Relaxed structures from a DFT study of BAs (F-43m); in tension along [210]

They can include metastable forms, forms that only their symmetry keeps from distorting, and reference structures, such as a clean host or a free molecule. Many lattices were held, and may come from another functional.

The crystal (BAs), relaxed in r2SCAN with its tensile strain held at 1% and its other strains free:
{"group": "C2", "cell": {"a": 4.789, "b": 4.776, "c": 3.387, "beta": 134.56}, "sites": [["As", "2b", 0, 0.7497, 0.5], ["B", "2a", 0, 0.0003, 0]]}

The crystal (BAs), relaxed in r2SCAN with its tensile strain held at 2.5% and its other strains free:
{"group": "C2", "cell": {"a": 4.796, "b": 4.762, "c": 3.391, "beta": 133.91}, "sites": [["As", "2b", 0, 0.7493, 0.5], ["B", "2a", 0, 0.0007, 0]]}

The crystal (BAs), relaxed in r2SCAN with its tensile strain held at 5% and its other strains free:
{"group": "C2", "cell": {"a": 4.814, "b": 4.738, "c": 3.397, "beta": 132.86}, "sites": [["As", "2b", 0, 0.7486, 0.5], ["B", "2a", 0, 0.0014, 0]]}

The crystal (BAs), relaxed in r2SCAN with its tensile strain held at 7.5% and its other strains free:
{"group": "C2", "cell": {"a": 4.84, "b": 4.716, "c": 3.402, "beta": 131.85}, "sites": [["As", "2a", 0, 0.748, 0], ["B", "2b", 0, 0.002, 0.5]]}

The crystal (BAs), relaxed in r2SCAN with its tensile strain held at 10% and its other strains free:
{"group": "C2", "cell": {"a": 4.87, "b": 4.69, "c": 3.406, "beta": 130.87}, "sites": [["As", "2b", 0, 0.7475, 0.5], ["B", "2a", 0, 0.0025, 0]]}

The crystal (BAs), relaxed in r2SCAN with its tensile strain held at 12.5% and its other strains free:
{"group": "C2", "cell": {"a": 4.909, "b": 4.668, "c": 3.409, "beta": 129.95}, "sites": [["As", "2a", 0, 0.7472, 0], ["B", "2b", 0, 0.0028, 0.5]]}

The crystal (BAs), relaxed in r2SCAN with its tensile strain held at 15% and its other strains free:
{"group": "C2", "cell": {"a": 4.952, "b": 4.64, "c": 3.413, "beta": 129.06}, "sites": [["As", "2b", 0, 0.7468, 0.5], ["B", "2a", 0, 0.0032, 0]]}

The crystal (BAs), relaxed in r2SCAN with its tensile strain held at 17.5% and its other strains free:
{"group": "C2", "cell": {"a": 5.003, "b": 4.608, "c": 3.413, "beta": 128.22}, "sites": [["As", "2b", 0, 0.7464, 0.5], ["B", "2a", 0, 0.0036, 0]]}

The crystal (BAs), relaxed in r2SCAN with its tensile strain held at 20% and its other strains free:
{"group": "C2", "cell": {"a": 5.059, "b": 4.568, "c": 3.415, "beta": 127.43}, "sites": [["As", "2b", 0, 0.7459, 0.5], ["B", "2a", 0, 0.0041, 0]]}

The crystal (BAs), relaxed in r2SCAN with its tensile strain held at 25% and its other strains free:
{"group": "C2", "cell": {"a": 5.179, "b": 4.483, "c": 3.413, "beta": 125.92}, "sites": [["As", "2b", 0, 0.7451, 0.5], ["B", "2a", 0, 0.0049, 0]]}

The crystal (BAs), relaxed in r2SCAN with its tensile strain held at 27.5% and its other strains free:
{"group": "C2", "cell": {"a": 5.243, "b": 4.422, "c": 3.411, "beta": 125.2}, "sites": [["As", "2b", 0, 0.7446, 0.5], ["B", "2a", 0, 0.0054, 0]]}

The crystal (BAs), relaxed in r2SCAN with its tensile strain held at 22.5% and its other strains free:
{"group": "C2", "cell": {"a": 5.116, "b": 4.529, "c": 3.414, "beta": 126.65}, "sites": [["As", "2b", 0, 0.7455, 0.5], ["B", "2a", 0, 0.0045, 0]]}

The crystal (BAs), relaxed in PBEsol with its tensile strain held at 1% and its other strains free:
{"group": "C2", "cell": {"a": 4.769, "b": 4.755, "c": 3.373, "beta": 134.55}, "sites": [["As", "2b", 0, 0.7496, 0.5], ["B", "2a", 0, 0.0004, 0]]}

The crystal (BAs), relaxed in PBEsol with its tensile strain held at 2.5% and its other strains free:
{"group": "C2", "cell": {"a": 4.775, "b": 4.74, "c": 3.377, "beta": 133.89}, "sites": [["As", "2a", 0, 0.7492, 0], ["B", "2b", 0, 0.0008, 0.5]]}

The crystal (BAs), relaxed in PBEsol with its tensile strain held at 5% and its other strains free:
{"group": "C2", "cell": {"a": 4.792, "b": 4.712, "c": 3.382, "beta": 132.83}, "sites": [["As", "2a", 0, 0.7483, 0], ["B", "2b", 0, 0.0017, 0.5]]}

The crystal (BAs), relaxed in PBEsol with its tensile strain held at 7.5% and its other strains free:
{"group": "C2", "cell": {"a": 4.815, "b": 4.688, "c": 3.388, "beta": 131.81}, "sites": [["As", "2b", 0, 0.7476, 0.5], ["B", "2a", 0, 0.0024, 0]]}

The crystal (BAs), relaxed in PBEsol with its tensile strain held at 10% and its other strains free:
{"group": "C2", "cell": {"a": 4.845, "b": 4.659, "c": 3.392, "beta": 130.83}, "sites": [["As", "2b", 0, 0.747, 0.5], ["B", "2a", 0, 0.003, 0]]}

The crystal (BAs), relaxed in PBEsol with its tensile strain held at 12.5% and its other strains free:
{"group": "C2", "cell": {"a": 4.884, "b": 4.628, "c": 3.396, "beta": 129.91}, "sites": [["As", "2b", 0, 0.7463, 0.5], ["B", "2a", 0, 0.0037, 0]]}

The crystal (BAs), relaxed in PBEsol with its tensile strain held at 15% and its other strains free:
{"group": "C2", "cell": {"a": 4.928, "b": 4.586, "c": 3.398, "beta": 129.03}, "sites": [["As", "2b", 0, 0.7456, 0.5], ["B", "2a", 0, 0.0044, 0]]}

The crystal (BAs), relaxed in PBEsol with its tensile strain held at 17.5% and its other strains free:
{"group": "C2", "cell": {"a": 4.982, "b": 4.539, "c": 3.399, "beta": 128.21}, "sites": [["As", "2b", 0, 0.7446, 0.5], ["B", "2a", 0, 0.0054, 0]]}

The crystal (BAs), relaxed in PBEsol with its tensile strain held at 20% and its other strains free:
{"group": "C2", "cell": {"a": 5.036, "b": 4.483, "c": 3.4, "beta": 127.4}, "sites": [["As", "2b", 0, 0.7437, 0.5], ["B", "2a", 0, 0.0063, 0]]}

The crystal (BAs), relaxed in PBEsol with its tensile strain held at 25% and its other strains free:
{"group": "C2", "cell": {"a": 5.161, "b": 4.357, "c": 3.399, "beta": 125.93}, "sites": [["As", "2b", 0, 0.7416, 0.5], ["B", "2a", 0, 0.0084, 0]]}

The crystal (BAs), relaxed in PBEsol with its tensile strain held at 27.5% and its other strains free:
{"group": "C2", "cell": {"a": 5.225, "b": 4.265, "c": 3.395, "beta": 125.2}, "sites": [["As", "2a", 0, 0.7401, 0], ["B", "2b", 0, 0.0099, 0.5]]}

The crystal (BAs), relaxed in PBEsol with its tensile strain held at 22.5% and its other strains free:
{"group": "C2", "cell": {"a": 5.097, "b": 4.426, "c": 3.4, "beta": 126.65}, "sites": [["As", "2a", 0, 0.7427, 0], ["B", "2b", 0, 0.0073, 0.5]]}

The crystal (BAs), relaxed in RPBE with its tensile strain held at 1% and its other strains free:
{"group": "C2", "cell": {"a": 4.843, "b": 4.829, "c": 3.424, "beta": 134.56}, "sites": [["As", "2b", 0, 0.7497, 0.5], ["B", "2a", 0, 0.0003, 0]]}

The crystal (BAs), relaxed in RPBE with its tensile strain held at 2.5% and its other strains free:
{"group": "C2", "cell": {"a": 4.85, "b": 4.816, "c": 3.429, "beta": 133.91}, "sites": [["As", "2a", 0, 0.7493, 0], ["B", "2b", 0, 0.0007, 0.5]]}

The crystal (BAs), relaxed in RPBE with its tensile strain held at 5% and its other strains free:
{"group": "C2", "cell": {"a": 4.869, "b": 4.791, "c": 3.435, "beta": 132.86}, "sites": [["As", "2b", 0, 0.7486, 0.5], ["B", "2a", 0, 0.0014, 0]]}

The crystal (BAs), relaxed in RPBE with its tensile strain held at 7.5% and its other strains free:
{"group": "C2", "cell": {"a": 4.893, "b": 4.772, "c": 3.441, "beta": 131.85}, "sites": [["As", "2a", 0, 0.7481, 0], ["B", "2b", 0, 0.0019, 0.5]]}

The crystal (BAs), relaxed in RPBE with its tensile strain held at 10% and its other strains free:
{"group": "C2", "cell": {"a": 4.925, "b": 4.746, "c": 3.444, "beta": 130.87}, "sites": [["As", "2b", 0, 0.7477, 0.5], ["B", "2a", 0, 0.0023, 0]]}

The crystal (BAs), relaxed in RPBE with its tensile strain held at 12.5% and its other strains free:
{"group": "C2", "cell": {"a": 4.963, "b": 4.727, "c": 3.449, "beta": 129.95}, "sites": [["As", "2b", 0, 0.7474, 0.5], ["B", "2a", 0, 0.0026, 0]]}

The crystal (BAs), relaxed in RPBE with its tensile strain held at 15% and its other strains free:
{"group": "C2", "cell": {"a": 5.008, "b": 4.701, "c": 3.451, "beta": 129.07}, "sites": [["As", "2b", 0, 0.7471, 0.5], ["B", "2a", 0, 0.0029, 0]]}

The crystal (BAs), relaxed in RPBE with its tensile strain held at 17.5% and its other strains free:
{"group": "C2", "cell": {"a": 5.057, "b": 4.671, "c": 3.453, "beta": 128.22}, "sites": [["As", "2b", 0, 0.7468, 0.5], ["B", "2a", 0, 0.0032, 0]]}

The crystal (BAs), relaxed in RPBE with its tensile strain held at 20% and its other strains free:
{"group": "C2", "cell": {"a": 5.112, "b": 4.637, "c": 3.453, "beta": 127.41}, "sites": [["As", "2b", 0, 0.7464, 0.5], ["B", "2a", 0, 0.0036, 0]]}

The crystal (BAs), relaxed in RPBE with its tensile strain held at 25% and its other strains free:
{"group": "C2", "cell": {"a": 5.231, "b": 4.555, "c": 3.453, "beta": 125.88}, "sites": [["As", "2b", 0, 0.7458, 0.5], ["B", "2a", 0, 0.0042, 0]]}

The crystal (BAs), relaxed in RPBE with its tensile strain held at 27.5% and its other strains free:
{"group": "C2", "cell": {"a": 5.295, "b": 4.49, "c": 3.449, "beta": 125.14}, "sites": [["As", "2b", 0, 0.7453, 0.5], ["B", "2a", 0, 0.0047, 0]]}

The crystal (BAs), relaxed in RPBE with its tensile strain held at 22.5% and its other strains free:
{"group": "C2", "cell": {"a": 5.169, "b": 4.6, "c": 3.454, "beta": 126.62}, "sites": [["As", "2b", 0, 0.746, 0.5], ["B", "2a", 0, 0.004, 0]]}
